rutile HfO$_2$ (space group P4$_2$/mnm), (001) surface, 4.8 Å slab by DFT (PBEsol) -> E$_{vac}$ − E$_{CBM}$ 2.22 eV; vs experiment: HfO2 (phase not stated): electron affinity 2.7 eV